r²SCAN run on Sn₂InS₄ (space group R3̄m) finished: elastic shear modulus = 15 GPa, Young's modulus E = 39 GPa
r2SCAN, for one domain at 0 K run on GaMg₂SbO₆ (space group R3) finished: unsigned longitudinal piezoelectric modulus d in the c direction = 0.0 pC/N
HSE06 with spin-orbit coupling where it matters, over all directions run on CuZn2GaTe4 (space group I-42m) finished: CBM effective mass = 0.18 m_e
r2SCAN+rVV10 with independent particles and HSE06's gap run on InZn₃CuS₅ (space group P1) finished: polarization-dependent absorption edge shift = 0.11 eV, ion-clamped dielectric constant within the independent-particle approximation (IPA) = 5.77, maximum theoretical power conversion efficiency (PCE) of a solar absorber layer 500 nm thick = 16.0 %, α(589 nm) = 0.00 per μm
r²SCAN run on Au2Cd3 (space group P-3m1), (01-11) surface finished: vacuum work function = 4.1 eV
HSE run on MoTbO₄F (space group P2₁/c), temperature: 300 finished: lattice thermal cond. κ_latt ∥ c (T = 300 K, HSE06, Boltzmann eq.) = 2.61 W m-1 K-1
AMSET without the carriers' screening of phonons (r2SCAN's bands fitted to HSE06's, with spin-orbit coupling) run on Bi3InSe6 (space group R3m) finished: hole mobility at 900 K (AMSET) = 8 cm²/(V s), maximum p-type power factor at 900 K from AMSET = 5.9 μW/(cm K²), Seebeck coefficient calculated with AMSET at 900 K and a hole concentration of 10¹⁹ cm⁻³ = 92 uV/K, dimensionless figure of merit at 900 K, optimized over hole concentration, for an assumed phonon thermal conductivity = 0.27, hole drift mobility along the second-best axis at T = 900 K from AMSET = 10 cm²/(V s), intrinsic hole–polar-phonon scattering rate at 900 K = 251.3 per ps
r²SCAN run on ZrTe₄ (space group P4/mcc) finished: bulk modulus K = 29 GPa
r²SCAN run on AlAg₃ (space group R3) finished: phonon-limited resistivity at room temperature along the most conductive direction (r2SCAN) = 15.81 μΩ-cm
r²SCAN run on Fe₄GeAs₃(210) slab (space group Pm) finished: surface energy σ = 1.1 J/m^2
Boltzmann equation in r2SCAN+U run on triclinic perovskite NiBiO₃ finished: relative contribution of phonon coherences to the lattice thermal conductivity at room temperature (BTE, r2SCAN+U) = 12.27 %, mean fractional phonon linewidth ⟨Γ/ω⟩ at room temperature from r²SCAN+U = 2.8 %
GGA-PBEsol run on Ti₃ZnN₂ (space group P6₃/mmc) finished: resistivity of a square wire of width 8 nm at room temperature = 67.6 μΩ-cm